First-principles data

Nb2PtS6 (C2/m) | GAM (remark: doubtful: it includes the strain energy of another functional's geometry) | formation energy per atom -0.47 eV atom⁻¹
A15 Cr3Pt | PET-OMat-S (machine-learned potential) | formation energy per atom 0.00 eV atom⁻¹
ordered Hf0.5Ti1.5CN (Pmmm) | MS2 (remark: doubtful: it includes the strain energy of another functional's geometry) | formation energy per atom -1.40 eV atom⁻¹
C14H10Ga2Cl4O4 (P-1) | r2SCAN+D3(BJ) | formation energy per atom -0.54 eV atom⁻¹
tetragonal PdS | BEEF-vdW | formation energy per atom -0.37 eV atom⁻¹ [lab value: formation enthalpy = -75 kJ/mol]
Hg6S2SeTe3 (P3m1) | r2SCAN (remark: doubtful) | formation energy per atom -0.17 eV atom⁻¹
BiPbPd6 (Amm2) | HSE06 (remark: doubtful: it includes the strain energy of another functional's geometry) | formation energy per atom -0.46 eV atom⁻¹
Sn2Te6Ti (R-3), R3 order with 33% unlike pairs | PET-OMat-S (machine-learned potential) (remark: doubtful: it includes the strain energy of another functional's geometry) | formation energy per atom -0.28 eV atom⁻¹